Simulation summary

Task: estimate the r2SCAN+rVV10//rev-vdW-DF2 result for the reaction AlH3(N(CH3)3)* → AlH2(N(CH3)3)* + H* on Al-terminated γ-TiAl(110) precovered with 7.3 Br per nm² (supercell area of 1.37 nm²) (remark: the same calculation in rev-vdW-DF2 missed its lab check on clean surfaces' barriers; the layer has a lower arrangement that the search missed; the surface itself rearranges; counts from the reactant's rearranged layer; the top may be too high, as its layer is in a higher form than the reactant's; may include a further rebuilding of the surface; any barrier to entering the layer is left out; the slab's lower magnetic state isn't used).
Answer: energy of the transition state relative to the gas-phase reactant -1.94 eV